DFT results

[r2SCAN meta-GGA] non-crystalline InGaZnO₄ formed by cooling at 270 kelvin per picosecond, In atom (bonded to 5 O; 2.80 Å from the defect) at an O vacancy (charge 0; the missing O was bonded to 2 In, 1 Ga and 1 Zn; nearest metals Ga at 1.5 Å, Zn at 2.2 Å, In at 2.3 Å, In at 2.8 Å and Ga at 3.3 Å) (remark: such values missed their lab check, which had only other elements; a learned potential made the glass; the sign means little, as η is near 1): ¹¹⁵In nuclear quadrupole coupling constant (C_Q) = -291 MHz, asymmetry ηQ of the quadrupole coupling tensor = 0.92